First-principles data

AlIn2GaO6 in R3 | DFT-PBE | atomic volume 11.2 Å³/atom